DFT results

PBE0-D3(BJ)//ωB97X-D3(BJ) run on dissociative electron ionisation of an isolated RhOCl2 molecule into RhCl2⁺, atomic oxygen and 2 outgoing electrons (remark: not checked against measurements; a ground state's spin is unsure) finished: thermochemical threshold at 0 K = 13.37 eV
r²SCAN-D4//ωB97X-D3(BJ) run on the gas-phase dissociative ionization e⁻ + Sn(O)Me → SnO + CH3⁺ + 2 e⁻ (remark: not checked against measurements) finished: thermochemical threshold at 0 K = 10.77 eV
B2GP-PLYP-D3(BJ)//ωB97X-D3(BJ) run on gas-phase ion-pair formation e⁻ + BMeF → BMe⁺ + F⁻ + e⁻ (remark: not checked against measurements) finished: thermochemical threshold at 0 K = 11.30 eV
ωB97M-V//ωB97X-D3(BJ) run on gas-phase dissociative electron attachment e⁻ + n-C6H14 → CH3CH2CH2CH2CH2 + CH3⁻, parent molecule: hexane (remark: not checked against measurements) finished: thermochemical threshold at 0 K = 3.75 eV